Relaxed structures from a DFT study of F on O's site next to interstitial H in Y2O3 (Ia-3)

They can include metastable forms, forms that only their symmetry keeps from distorting, and reference structures, such as a clean host or a free molecule. Many lattices were held, and may come from another functional. Learned potentials proposed many of the starting structures, and made any amorphous part.

A supercell with the defect (1 F, 1 H, 95 O and 64 Y atoms, charge -1, net moment 1 μB), relaxed in HSE06:
161
Lattice="0 -10.6089 -10.6089 -10.6089 10.6089 0 10.6089 0 -10.6089" pbc="T T T"
O 6.791 -6.685 -20.178
O 9.553 -9.11 -19.848
O 1.384 -1.002 -19.834
Y 7.609 -5.287 -18.584
Y -2.317 0.003 -18.571
Y 5.321 -2.657 -18.216
Y -0.012 2.681 -18.232
O 1.413 1.164 -17.458
O 9.222 -6.337 -17.404
O 3.909 -4.256 -17.415
O 6.35 -6.8 -17.295
O 1 -3.918 -17.298
O -1.135 -1.516 -17.294
O 6.796 -3.926 -16.958
O -1.459 1.365 -16.985
O 3.918 -1.394 -16.896
Y 0.179 -0.059 -16.116
Y 2.575 -2.944 -15.979
Y -2.709 -2.353 -15.977
Y 7.965 -7.633 -15.913
Y -0.001 -5.313 -15.902
Y 5.291 -5.292 -15.915
Y -5.295 0.001 -15.901
Y 2.667 2.331 -15.917
O 3.817 -6.694 -14.872
O 9.116 -3.921 -14.868
O -1.503 -3.861 -14.837
O 1.429 -1.392 -14.784
O -3.8 1.357 -14.849
F -1.377 -0.933 -14.594
O 1.067 1.471 -14.577
O 4.25 -3.808 -14.54
O -4.193 -1.505 -14.508
O 6.369 -1.491 -14.523
O -1.044 3.823 -14.543
O 3.929 -9.575 -14.425
O 6.688 -6.357 -14.427
O 1.358 -4.258 -14.408
O 3.939 1.056 -14.417
Y 5.316 -7.966 -13.613
Y -0.015 -2.665 -13.506
Y -2.3 -5.322 -13.252
Y 2.997 -5.295 -13.277
Y 2.316 0.001 -13.261
Y 7.611 -0.005 -13.257
Y -2.304 5.306 -13.261
Y -3.015 -0.042 -13.124
Y 0.001 -7.957 -12.915
Y -5.322 -2.651 -12.898
Y 5.306 -2.658 -12.923
Y 0.009 2.655 -12.942
H -1.483 -1.466 -12.176
O 1.389 -6.363 -12.1
O 6.692 -4.261 -12.098
O -3.91 -4.247 -12.116
O -6.722 -1.04 -12.101
O 3.953 -1.043 -12.1
O -1.407 1.134 -12.143
O 1.385 4.261 -12.101
O 4.273 -6.805 -11.993
O -0.983 -3.957 -11.991
O 1.137 -1.53 -11.982
O -4.265 1.461 -11.976
O 6.343 1.487 -11.986
O 4.26 3.814 -11.989
O -1.04 6.802 -11.989
O 1.485 -9.225 -11.671
O -1.494 -6.719 -11.65
O 3.822 -3.932 -11.657
O 1.461 1.36 -11.676
O -3.96 -1.386 -11.582
O 6.806 -1.381 -11.641
O -1.487 3.947 -11.65
Y -2.584 -2.94 -10.696
Y -0.101 -0.103 -10.72
Y 2.659 -7.622 -10.607
Y -5.293 -5.287 -10.602
Y 0.005 -5.341 -10.59
Y 5.306 -5.309 -10.617
Y -7.974 -2.296 -10.621
Y 2.667 -2.314 -10.599
Y -5.364 0.005 -10.566
Y 5.306 -0.004 -10.613
Y -2.649 2.323 -10.602
Y 7.951 2.299 -10.611
Y 2.638 2.985 -10.618
Y -0.002 5.321 -10.598
Y -2.634 7.612 -10.593
O 1.499 -3.935 -9.559
O 3.807 1.376 -9.568
O -3.816 3.925 -9.563
O 1.5 6.695 -9.555
O -1.481 9.239 -9.554
O -1.509 -1.394 -9.492
O -6.826 1.38 -9.537
O -1.054 1.471 -9.258
O 1.065 -6.807 -9.223
O -4.243 -3.805 -9.244
O -6.381 -1.509 -9.204
O 4.261 -1.486 -9.223
O 1.042 3.81 -9.234
O -4.263 6.795 -9.23
O -1.371 -4.258 -9.132
O 1.364 -1.051 -9.142
O 6.675 1.045 -9.115
O -3.937 1.052 -9.11
O -6.681 4.264 -9.121
O 3.922 4.253 -9.129
O -1.374 6.351 -9.11
Y 0.001 -2.651 -8.301
Y -5.326 2.636 -8.296
Y 5.3 2.656 -8.306
Y 0.077 8.018 -8.254
Y 2.308 -5.303 -7.957
Y -2.304 0.003 -7.955
Y 2.983 -0.003 -7.97
Y -2.993 5.298 -7.974
Y 2.295 5.291 -7.955
Y -7.656 -0.087 -7.89
Y -0.005 2.637 -7.626
Y -5.328 7.955 -7.623
O -3.899 -1.044 -6.789
O 1.379 1.038 -6.801
O -1.389 4.248 -6.796
O -6.686 6.348 -6.796
O -3.957 9.555 -6.802
O 1.047 -3.807 -6.682
O -1.031 -1.492 -6.667
O -6.343 1.478 -6.668
O 4.266 1.478 -6.684
O -4.269 3.814 -6.684
O -1.486 1.383 -6.351
O -3.826 6.676 -6.364
O 3.808 -1.382 -6.346
O 1.479 3.896 -6.343
O -9.116 3.958 -6.339
Y -0.004 -5.298 -5.309
Y -2.648 -2.302 -5.305
Y -5.28 0.005 -5.3
Y -0.002 -0.001 -5.308
Y 2.654 2.296 -5.309
Y -2.655 3.001 -5.31
Y -5.311 5.297 -5.304
Y -7.961 7.609 -5.305
O 1.489 -1.38 -4.271
O -6.789 3.936 -4.256
O -3.793 1.389 -4.245
O 1.044 1.494 -3.933
O -1.059 3.814 -3.922
O -6.348 6.801 -3.932
O -1.377 -1.04 -3.814
O -3.928 4.263 -3.822
O -9.228 6.35 -3.812
Y -0.004 -2.652 -3.008
Y -5.3 2.653 -2.994
Y 2.292 0 -2.659
Y -7.608 5.306 -2.647
O -1.388 1.049 -1.506
O -9.582 9.121 -1.411
O -6.793 6.683 -1.051
Y -0.01 0.004 -0.019
